Simulation summary

Formula & Symmetry & Case & Functional & Result \\
\hline
ordered GaP₀.₅Sb₀.₅ & P3m1 & - & DFT-r2SCAN & volume 24.4 Å³ per atom \\
CuAuSn & I4/mmm & - & LDA (VWN) & density of states within about 0.2 eV of the Fermi level 0.300 states/eV per atom \\
wurtzite BN & - & neutral vacancy on the B sublattice, under +2.4% of biaxial strain in the (0001) plane, 48-atom cell & DFT (LDA) & net spin moment of the cell 3 μB; largest spin moment on one atom 0.497 μB \\
Sn4Se5S3 & Cm & sheet, 2 layers & PET-MAD-S 1.6+D3(BJ) (machine-learned potential) & cleavage energy 0.31 J/m² \\
WMoSeTe₃ & P3m1 & As on the Te site (site 2 of 3), 1 in 12 & rev-vdW-DF2 & lattice constant a 3.473 Å; lattice constant c 13.51 Å; mean distance from the doped site to its 3 nearest neighbours 2.580 Å; change in volume per atom -2.343 % \\
Li₄SrN₂(110) surface & I4₁/amd & 5.3 Å film & MACE-MPA-0+D3(BJ) (machine-learned potential) & surface energy 1.40 J/m² \\
MgCdZnO3 & P3m1 & (11-20) surface, 4.7 Å film & DFT-PBE & electron affinity 4.24 eV \\
Ba₃TiO₅ & I4/mcm & - & PBE0 & computed band gap 4.86 eV \\